First-principles data

crystal, symmetry, theory, bulk modulus K [GPa]
Bi2Sr3Se4Te2, R-3m, rVV10, 38
Sc2O2Se, P-3m1, DFT (PBEsol), 138
Hg2Zn3SSe4, R3m, PET-OMAD-S (machine-learned potential), 58
Cu2Al2S3O, Pm, DFT (PBEsol), 91
PdAuZrMg, F-43m, PBEsol+SOC, 134
Zn2Ru2CaB, P4/mmm, HISS, 118
AlRhRu4Mo2, R-3m, MACE-MPA-0 (machine-learned potential), 307
Ti3W6Al2Ta, Imm2, MACE-MPA-0 (machine-learned potential), 198